First-principles data

crystal & space group & functional & remark & v$_{drift}$ (electrons, F = 100 kV/cm) [10⁷ cm/s] \\
\hline
chalcopyrite cadmium silicon arsenide & - & ensemble Monte Carlo (on r²SCAN's valleys corrected by HSE06) & - & 0.61 \\
chalcopyrite CuBSe2 & I-42d & ensemble Monte Carlo (on r²SCAN's valleys corrected by HSE06) & - & 0.93 \\
AsScTe & Pnma, No. 62 & ensemble Monte Carlo (on r²SCAN's valleys corrected by HSE06) & with couplings borrowed from higher states & 0.41 \\
AsGePZn & I2$_{1}$2$_{1}$2$_{1}$, No. 24 & ensemble Monte Carlo (on r²SCAN's valleys corrected by HSE06) & - & 0.67 \\
ordered Mg$_{0.5}$Hg$_{0.5}$SiP$_{2}$ & I$\bar{4}$, No. 82 & ensemble Monte Carlo (on r²SCAN's valleys corrected by HSE06) & with couplings borrowed from higher states & 1.02 \\
Li2SiS3 & Cmc21 & ensemble Monte Carlo (on r²SCAN's valleys corrected by HSE06) & with couplings borrowed from higher states & 0.42 \\
ordered BeGe$_{0.5}$Si$_{0.5}$P$_{2}$ & I$\bar{4}$, No. 82 & ensemble Monte Carlo (on r²SCAN's valleys corrected by HSE06) & - & 1.12 \\